MnNiZn2 (space group I4/mmm), at 3 GPa by DFT-PBEsol → elastic stiffness c12 99.35 GPa, elastic stiffness c13 147.2 GPa, elastic stiffness c33 165.8 GPa, elastic stiffness c44 123.5 GPa, highest spin magnetic moment among all atomic sites 3.193 μ_B, isotropic Poisson ratio (VRH) 0.326
Ni3Cd (space group I4/mmm), on the lattice of Ni3Ga by DFT (r2SCAN) → elastic stiffness c12 244.7 GPa, elastic stiffness c13 294.1 GPa, elastic stiffness c33 345.0 GPa, elastic stiffness c44 145.7 GPa, highest spin magnetic moment among all atomic sites 0.571 μ_B, isotropic Poisson ratio (VRH) 0.386
cobalt metal (space group R-3m) by DFT-PBEsol → elastic stiffness c12 202.9 GPa, elastic stiffness c13 132.3 GPa, elastic stiffness c33 462.6 GPa, elastic stiffness c44 106.8 GPa, highest spin magnetic moment among all atomic sites 1.648 μ_B, isotropic Poisson ratio (VRH) 0.300; vs expt.: Co (P63/mmc): ordered moment = 1.72 μB (for Co, 0 K, neutron diffraction); Co (α (hexagonal), P63/mmc): Poisson's ratio = 0.32
TaMnGa (space group I4mm) by DFT-PBEsol → elastic stiffness c12 102.7 GPa, elastic stiffness c13 186.2 GPa, elastic stiffness c33 236.6 GPa, elastic stiffness c44 78.78 GPa, highest spin magnetic moment among all atomic sites 0.576 μ_B, isotropic Poisson ratio (VRH) 0.369
MnGaAl2 (space group I4/mmm) by DFT (LDA) → elastic stiffness c12 124.4 GPa, elastic stiffness c13 67.04 GPa, elastic stiffness c33 255.6 GPa, elastic stiffness c44 81.40 GPa, highest spin magnetic moment among all atomic sites 1.700 μ_B, magnetocrystalline anisotropy per atom (positive favours an easy axis over an easy plane) 0.021 meV/atom
iron monosulfide (space group P-6m2) by DFT-PBEsol (remark: not the ground state) → elastic stiffness c12 85.10 GPa, elastic stiffness c13 55.69 GPa, elastic stiffness c33 184.2 GPa, elastic stiffness c44 48.53 GPa, highest spin magnetic moment among all atomic sites 2.160 μ_B, isotropic Poisson ratio (VRH) 0.286; vs expt.: FeS (hexagonal): ordered moment = 4 μB (for Fe, neutron diffraction)
CrNi2Ga (space group P4/mmm) by DFT-PBEsol → elastic stiffness c12 134.9 GPa, elastic stiffness c13 157.7 GPa, elastic stiffness c33 219.0 GPa, elastic stiffness c44 113.8 GPa, highest spin magnetic moment among all atomic sites 2.627 μ_B, magnetocrystalline anisotropy per atom (positive favours an easy axis over an easy plane) -0.041 meV/atom
Fe3As (space group Pm-3m) by DFT-PBEsol → elastic stiffness c12 53.89 GPa, elastic stiffness c44 41.66 GPa, highest spin magnetic moment among all atomic sites 2.129 μ_B, isotropic Poisson ratio (VRH) 0.352, longitudinal acoustic velocity (polycrystalline average) 3.077 km/s, polycrystalline shear wave velocity 1.471 km/s